Computed values

When a (001)-oriented surface of BaCu₂S₂ (I4₁/amd) is calculated with r2SCAN, the VBM depth below vacuum is 4.16 eV.
When a (110)-oriented surface of chalcopyrite AgAlTe₂ is calculated with r2SCAN, the VBM depth below vacuum is 5.62 eV.